First-principles data

When Nb segregated at the Σ7 (213̄0)[0001] symmetric tilt grain boundary in hcp Ru (area per solute atom of 0.61 nm²) is calculated with DFT (PBEsol) (remark: the same calculation in r2SCAN missed its lab check), the ΔE_seg for the most stable segregation site, bulk Ru substitutional reference (negative = attractive) is -1.22 eV.